First-principles data

Within optB86b-vdW on r2SCAN geometries, Y solute in Pd2Si (P-62m) (chemical-potential range limited by precipitation of the pure elements or by vacancies forming spontaneously, without other compounds as competing phases) (remark: the same calculation in r2SCAN missed its lab check) is found to have an equilibrium activation energy Q for diffusion via Pd vacancies in the Pd-rich limit, measured from its lowest-energy site of 3.87 eV and an equilibrium activation energy for diffusion by the Pd vacancy mechanism, relative to its most stable site (Si-rich limit) of 1.65 eV.